Simulation summary

formula; space group; system; method; remark; specific surface energy [J m-2]
Fe2Zr2GeSi (010) surface; #26; -; DFT-r2SCAN; -; 2.28
IrRuFeGe (210) surface; #11; -; DFT-r2SCAN; -; 1.86
B3AsP2 (010) surface; #9; -; r2SCAN+rVV10; -; 2.03
NiMg2N2 (10-11) surface; #166; -; r2SCAN+rVV10; -; 1.11
MnCuS2 (001) surface; #62; -; DFT-r2SCAN; -; 0.35
Y3Zr2Sn2Ge; Cmcm; (001) surface; DFT-r2SCAN; -; 1.30
RbMo2O6; Cmmm; (151) surface; DFT-r2SCAN; -; 0.52
HfZnO3 (01-12) surface; #161; -; DFT-r2SCAN; -; 1.47
Os4GeSi3 (11-20) surface; #146; -; DFT-r2SCAN; may be polar; 2.26
VAg2KS4 (301) surface; #121; -; DFT-r2SCAN; -; 0.29
WVNaRb4O4F8 (001) surface; #8; -; r2SCAN+rVV10; may be polar; 0.49
CuReO4; Cmcm; (121) surface; r2SCAN+U+rVV10; -; 0.46